When magnesium scandium selenide (MgSc$_{2}$Se$_{4}$) in I$\bar{4}$2m, No. 121 is calculated with MACE-MPA-0+D3(BJ) (machine-learned potential), the ΔH$_{f}$ is -1.36 eV atom⁻¹.

We ran r²SCAN+rVV10 on Pb$_{3}$SeO$_{4}$I$_{2}$ in Amm2, No. 38 and found that its computed band gap is 1.71 eV.

We ran LAK on Hf$_{3}$FeRh$_{2}$ in P4/mmm, No. 123 (remark: doubtful) and found that its magnetic moment per atom is 0.24 μB/atom.

When chalcopyrite MgSnAs$_{2}$ in I$\bar{4}$2d, No. 122 is calculated with PET-OMAD-S (machine-learned potential), the G$_{VRH}$ is 20.43 GPa, the modulus of elasticity (Hill average) is 53.79 GPa, the second-order elastic constant C$_{11}$ is 65.90 GPa, the second-order elastic constant C$_{12}$ is 40.12 GPa, the second-order elastic constant C$_{13}$ is 40.43 GPa and the second-order elastic constant C$_{33}$ is 65.83 GPa.

When PbHgS2 in P21/m (on the lattice of PbSnS2) is calculated with r²SCAN+rVV10, the frequency of the highest optical mode at Γ in the computed cell is 251.4 cm⁻¹.

When molybdenum diarsenide (MoAs$_{2}$) in C2/m, No. 12 is calculated with r2SCAN meta-GGA, the electronic density of states near the Fermi level (within about 0.2 eV) is 0.328 states/eV per atom.

When CsVCl$_{6}$ in R$\bar{3}$, No. 148 is calculated with WC, the computed band gap is 0.98 eV.

We ran optB86b-vdW on Zr$_{5}$C$_{2}$N$_{3}$ in P$\bar{6}$m2, No. 187 (on the lattice of Nb5C2N3) and found that its electronic density of states near the Fermi level (within about 0.2 eV) is 0.496 states/eV per atom.

We ran HSE06 hybrid DFT on In$_{3}$Al$_{2}$P$_{2}$Sb$_{3}$ in R3m, No. 160 (+1.5% uniaxial strain along [1-100]) and found that its mean atomic volume is 29.0 Å³/atom.

When In$_{2}$AlGaSe$_{4}$ in C2, No. 5 is calculated with r²SCAN+rVV10 (remark: doubtful: the cell and its end members may not have kept one structure), the mixing enthalpy with respect to C2/c InGaSe$_{2}$ and C2/c InAlSe$_{2}$ is 1.757 meV/atom.

We ran r2SCAN meta-GGA on Be$_{2}$Pb$_{2}$P$_{3}$Sb in C2, No. 5 and found that its mean atomic volume is 22.8 Å³/atom.

We ran GW (G0W0@PBE) on KGaAsH in P3m1, No. 156 and found that its computed minimum direct band gap is 1.716 eV.

When ZrTaNb2N4 in P3m1 is calculated with OFR2, the mean atomic volume is 10.8 Å³/atom.

When BaPtZn$_{2}$ in R$\bar{3}$m, No. 166 is calculated with r2SCAN meta-GGA (remark: without LO-TO splitting), the highest optical phonon frequency at Γ is 185 cm⁻¹.

When alpha-cadmium sulfate is calculated with PET-OMAD-S (machine-learned potential) (remark: without LO-TO splitting), the highest optical phonon frequency at Γ is 1107 cm⁻¹.

When Ag$_{2}$AsPN$_{4}$ in I$\bar{4}$, No. 82 is calculated with HSE06 hybrid DFT, the bulk modulus K is 169 GPa.

We ran r²SCAN+D3(BJ)-ATM on Hf$_{2}$ZrTiO$_{8}$ in Cmm2, No. 35 and found that its ε$_{s}$ is 56.9.

When NbNi$_{3}$Al$_{4}$ in Pm, No. 6 is calculated with r²SCAN+rVV10, the mean atomic volume is 13.2 Å³/atom.

When Cd$_{4}$HgS$_{3}$Te$_{2}$ in R3m, No. 160 is calculated with HSE06 hybrid DFT, the ΔH$_{f}$ is -0.56 eV atom⁻¹.

When BaSrSn$_{2}$Te$_{4}$ in P2/m, No. 10 is calculated with OFR2, the ΔH$_{f}$ is -1.03 eV atom⁻¹.

When Hg$_{2}$Zn$_{2}$Se$_{3}$Te in Pm, No. 6 is calculated with DFT-LDA, the ΔH$_{f}$ is -0.37 eV atom⁻¹.

When PtPdAl2 in Fm-3m is calculated with AM05, the mean atomic volume is 14.2 Å³/atom.

When SrNiCuGa in R3m, No. 160 is calculated with BEEF-vdW, the ΔH$_{f}$ is -0.31 eV atom⁻¹.

We ran DFT-LDA on HfNb$_{2}$N in P4/nmm, No. 129 (+3% biaxial strain in the (001) plane) (remark: doubtful: the average over energy may be far from the value at the Fermi level itself, and can even change the other way) and found that its electronic density of states near the Fermi level (within about 0.2 eV) is 0.666 states/eV per atom.